First-principles data

Within HSE06, Nb on Hf's site next to Sr on Hf's site in monoclinic HfO2 in P21/c (charge 0, spin 1/2, about C1 symmetry, nucleus: Hf with 7 O at 2.02 to 2.46 Å, 2.03 Å from the atom with the most spin) (remark: this charge is never the stable one; the isotropic part lacks core polarization) is found to have a smallest-magnitude principal value of the ¹⁷⁷Hf hyperfine tensor of -22.6 MHz, an intermediate-magnitude principal value of the ¹⁷⁷Hf hyperfine tensor of -23.4 MHz and a largest-magnitude principal value of the ¹⁷⁷Hf hyperfine tensor of -25.8 MHz.